DFT results

C8H10 [P2_1/c, no. 14] was studied in r2SCAN+rVV10, where its density of states effective mass for electrons equals 3.0 m₀, its effective density of states for electrons at T = 300 K equals 1.3e+20 cm^-3, its energy separation between the two lowest conduction bands equals 0.00 eV, its valence-band hole effective mass equals 9.3 m₀, its density-of-states mass md* for holes equals 15 m₀ and its NV (300 K) equals 1.5e+21 cm^-3. Within DFT (r2SCAN), TiU3Tl2O12 [R-3m, no. 166] is found to have an in-plane (ab) electron effective mass of 9.8 m₀ and an effective electron mass in the c direction of 15 m₀. AlPt15Mn4 [P4/mmm, no. 123] was studied in DFT (r2SCAN), where its Mn spin moment magnitude (with SOC) equals 4.05 μB and its total ms (with SOC) equals 18.08 μB per formula unit. Within DFT (r2SCAN), Mn3Nb5 [P4/mmm, no. 123] is found to have a rigidity modulus of 82.6 GPa, a Young's modulus of 220 GPa, a Poisson ratio of 0.33, a volumetric mass density of 8.57 g/cc, a bulk modulus −V(∂P/∂V) of 215 GPa and an elastic anisotropy (universal index) of 0.33. La4Zn3In [R-3m] was studied in DFT (r2SCAN), where its maximum ρλ over the transport axes equals 19.6 ×10⁻¹⁶ Ω m². Ti3P-type La3Ge was studied in DFT (r2SCAN), where its average Bader volume of La equals 31.5 Å^3 and its average Bader volume of Ge equals 34.9 Å^3. Sc2TiRh3 [P4/mmm] was studied in DFT (r2SCAN), where its interband ε2 at 0.5 eV equals 62, its interband ε2 at 0.75 eV equals 46, its interband ε2 at 1 eV equals 37, its interband ε2 at 1.25 eV equals 26, its interband ε2 at 1.5 eV equals 18 and its interband ε2 at 2 eV equals 12. Ca2Mn2Si4O11(OH)4·2H2O [C2, no. 5] was studied in r2SCAN+U, where its O 2p orbital occupancy per atom equals 5.1 and its centre of gravity of the occupied O 2p states with respect to the top of the valence band equals -4.27 eV. LiBaAlAs2 [C2/m] was studied in r2SCAN+SOC, where its r2SCAN gap with SOC equals 0.96 eV. Au8Cu3 [C2/m, no. 12] was studied in DFT (r2SCAN), where its N(EF) equals 0.28 per eV per atom. Within r2SCAN+rVV10, CrFr2S2 [Ibam, no. 72] is found to have a largest local spin moment inside an integration sphere of 3.19 μB. Ce6CO5 [C2/m, no. 12] was studied in DFT (r2SCAN), where its maximum ρλ over the transport axes equals 22.3 ×10⁻¹⁶ Ω m².